With r²SCAN+rVV10, we obtain for the reaction SiHCl3(g) → SiHCl2* + Cl* (dissociative adsorption; SiHCl2 goes to the C atom and Cl to the Si atom) at the two atoms of one dimer (bare Si and bare C) on otherwise hydrogen-terminated Si(001) 2x1 surface (in-plane supercell area 2.36 nm²) (remark: not checked against measurements) an energy of adsorption before reaction, with negative values for bound states of -0.39 eV and an energy of the product relative to the separated reactants of -2.50 eV. With r²SCAN+rVV10, we obtain for the reaction N-Zr(C5H5)(NMe2)2* + NH3 → N-Zr(C5H5)(NH2)(NMe2)* + HNMe2 (co-reactant's ligand exchange; following N-H* + ZrCp(NMe2)3 → N-Zr(C5H5)(NMe2)2* + HNMe2; the grafted Zr is bonded to one NH of the surface) on β-Si3N4(0001) with mixed NH2 (6.0 per nm²) and NH (6.0 per nm²) termination (in-plane supercell area 1.50 nm²) (remark: not checked against measurements) an energy of adsorption before reaction, with negative values for bound states of -0.40 eV, a reaction energy from separated reactants to separated products of 0.16 eV, an energy of the separated products relative to the separated reactants, at the best site found of -0.07 eV, an energy of reaction from isolated reactants to adsorbed products, before any product desorbs of 0.00 eV and an energy of desorption of the gaseous product of 0.16 eV. Calculations on the reaction Ge2H6(g) → Ge2H5* + H* (dissociative adsorption) at two bonded surface atoms (bare Ge and bare Ge) on otherwise H-covered Ge(110) (1.36 nm² cell) with rev-vdW-DF2//r²SCAN+rVV10 (remark: not checked against measurements) yield an energy of adsorption before reaction, with negative values for bound states of -0.38 eV and an energy of the product relative to the separated reactants of -1.42 eV. With HSE06-D3(BJ)//r²SCAN+rVV10, we obtain for the reaction Ga(CH3)3(g) → Ga(CH3)2* + CH3* (dissociative adsorption; Ga(CH3)2 goes to the N atom and CH3 to the Ga atom) at two top atoms that surface each other across a trough (bare Ga and bare N) on clean GaN(10-10) surface (in-plane supercell area 1.32 nm²) (remark: not checked against measurements) an energy of adsorption before reaction, with negative values for bound states of -1.79 eV and an energy of the product relative to the separated reactants of -2.12 eV. Calculations on the reaction O-H* + HfCl4 → O-HfCl3* + HCl (first ligand exchange) on hydroxylated α-Al2O3(0001) surface (15.3 bridging OH nm⁻²) (in-plane supercell area 1.37 nm²) with RPBE//r²SCAN+rVV10 (remark: not checked against measurements) yield an energy of adsorption before reaction, with negative values for bound states of -0.60 eV and an energy of the separated products relative to the separated reactants, at the best site found of -0.61 eV. Calculations on the ligand transfer F* + SiCl2(CH3)2 → Cl* + SiFCl(CH3)2, which hands Cl to a top Hf atom (originally bonded to 6 F) on amorphous HfF4 (1.39 nm² slab cell) with r²SCAN+rVV10 (remark: not checked against measurements; one site of one small amorphous model) yield an energy of adsorption before the reaction step (negative if bound) of -0.78 eV, a reaction energy from the separated reactants to the separated products of -0.29 eV, an energy of reaction from the isolated reactants to the adsorbed products, without desorption of -1.04 eV and a ΔE_des of the gaseous product of 0.75 eV. Calculations on the etch step (*Ge)2(*GeH)Si(OH) + H2O(g) → (*Ge)(*GeH)Si(OH)2 + *GeH (H2O breaking the Si-Ge back bond) on hydrogen-passivated Si0.5Ge0.5(100)-2×1 surface with a single H bonded to every dimer atom (site: Si, initial bonds: O 1.66 Å, Ge 2.39 Å, Ge 2.39 Å, Ge 2.46 Å, bond broken: 2.39 Å, cell area: 1.22 nm²) with r²SCAN+rVV10 (remark: not checked against measurements; one random arrangement of the alloy) yield an energy change on adsorption of the intact reactant (negative if bound) of -0.54 eV, an E(product) − E(separated reactants) of -0.38 eV and a reaction energy at the most favourable site found (product relative to separated reactants) of -0.44 eV. Calculations on the etch step (*Si)3Si• + CF3I(g) → (*Si)3SiI + CF3(g) (the dangling bond taking I from CF3I) on Si(111) surface with each topmost Si atom bonded to one H atom (A_cell = 1.15 nm²) with RPBE//r²SCAN+rVV10 (remark: not checked against measurements) yield an energy change on adsorption of the intact reactant (negative if bound) of 0.16 eV, a reaction energy from separated reactants to separated products of -0.42 eV, a ΔE_rxn from isolated reactants to adsorbed products (before desorption) of -0.38 eV and a desorption energy E_des of the volatile product of -0.04 eV. Calculations on the etch step (*O)Si(CH3)3 + HF(g) → (*O)SiF(CH3)2 + CH4(g) (HF replacing CH3) on trimethylsilylated α-cristobalite SiO2(101) with 2.4 OSiMe3 and 2.4 OH per nm² (1.63 nm² slab cell) with ωB97M-V//r²SCAN+rVV10 (remark: not checked against measurements) yield an energy of adsorption before the reaction step (negative if bound) of -0.36 eV, a reaction energy from the separated reactants to the separated products of -1.72 eV, an E_rxn at the best site found, isolated reactants to isolated products of -1.92 eV and an energy of reaction from the isolated reactants to the adsorbed products, without desorption of -1.90 eV. Calculations on the reaction O-H* + HfCl4 → O-HfCl3* + HCl (first ligand exchange) on hydroxylated monoclinic ZrO2(-111), with 2.3 terminal OH, 2.3 bridging OH and 2.3 H2O per nm² (A_cell = 1.33 nm²) with r²SCAN+rVV10 (remark: not checked against measurements; includes a rearrangement of the surface; other bonds change too) yield an energy change on reactant adsorption (adsorbed minus separated) of -2.93 eV. Calculations on the reaction H2S → SH* + H* (dissociative adsorption) on bare a-InGaZnO4 (A_cell = 1.16 nm²) with r²SCAN+rVV10 (remark: not checked against measurements; one patch of a glass that a learned potential made) yield an energy change on reactant adsorption (adsorbed minus separated) of -1.12 eV, an energy of reaction from isolated reactants to product of -2.08 eV and a reaction energy (from the separated reactants to the product, at the best site found) of -2.31 eV. Calculations on the etch step PF3(g) → F (on 2 Hf) + PF2 (on 1 Hf and 1 O) (PF3 breaking its P-F bond) on unmodified (001) face of monoclinic-phase HfO2 (1.06 nm² slab cell) with r²SCAN+rVV10 (remark: not checked against measurements; the surface is metastable, as it has a lower form) yield an energy of adsorption before the reaction step (negative if bound) of -0.87 eV and an E(product) − E(separated reactants) of -3.26 eV. With rev-vdW-DF2//r²SCAN+rVV10, we obtain for the ligand transfer O* + NbF5 → O-NbF4* + F*, which hands F to a top Ga atom (originally bonded to 3 O) on bare β-Ga2O3(010) (1.37 nm² cell) (remark: not checked against measurements; a ligand has nearly transferred in the adsorbed state; the surface is metastable, as it has a lower form) an energy of adsorption before the reaction step (negative if bound) of -2.87 eV. With RPBE//r²SCAN+rVV10, we obtain for the reaction H2(g) + C2H5* → H* + C2H6(g) (exchange with a surface group; the molecule's H atom bonds to the surface group's C atom, and the rest of the molecule stays on the surface) at a surface Al atom on AlN(0001) with H background coverage around the reaction site (H on 3 of every 4 surface atoms, including a neighbouring Al, 1.00 nm² slab cell) (remark: not checked against measurements) an energy of adsorption before reaction, with negative values for bound states of -0.10 eV, a reaction energy from separated reactants to separated products of -0.54 eV, an energy of reaction from isolated reactants to adsorbed products, before any product desorbs of -0.08 eV and an energy of desorption of the gaseous product of -0.46 eV. With ωB97M-V//r²SCAN+rVV10, we obtain for the ligand transfer F* + Sn(acac)2 → acac* + SnF(acac), which hands acac to a top La atom (originally bonded to 9 F) on LaF3(0001) (1.33 nm² slab cell) (remark: not checked against measurements) an energy of adsorption before the reaction step (negative if bound) of -1.62 eV and an energy of reaction from the isolated reactants to the adsorbed products, without desorption of -1.19 eV. With ωB97M-V//r²SCAN+rVV10, we obtain for the reaction C2H2(g) → C2H2* (addition to dangling bonds; one C atom bonds to the bare site) at a bare C atom on diamond (111) (H-terminated apart from the reacting site) (with an H-terminated C neighbour, 0.88 nm² supercell) (remark: not checked against measurements) an energy of adsorption before reaction, with negative values for bound states of -0.24 eV and an energy of the product relative to the separated reactants of -1.02 eV. With RPBE//r²SCAN+rVV10, we obtain for the reaction B2H6(g) → BH3* + BH3(g) (dissociative adsorption) at the two atoms of one dimer (bare Ge and bare Ge) on H-passivated Si0.75Ge0.25(001)-2×1, except at the reaction site, pseudomorphic to Si with −1.0% in-plane strain (in-plane supercell area 2.36 nm²) (remark: not checked against measurements; one random arrangement of the alloy) an energy of adsorption before reaction, with negative values for bound states of 0.08 eV and a reaction energy from separated reactants to separated products of 0.93 eV. With ωB97M-V//r²SCAN+rVV10, we obtain for the ligand transfer O* + TiF4 → O-TiF3* + F*, which hands F to a top Mo atom (originally bonded to 6 O) on adsorbate-free α-MoO3(010) (1.29 nm² slab cell) (remark: not checked against measurements; the slab may be too thin) an energy of adsorption before the reaction step (negative if bound) of -0.47 eV and an E(product) − E(separated reactants) of 0.65 eV.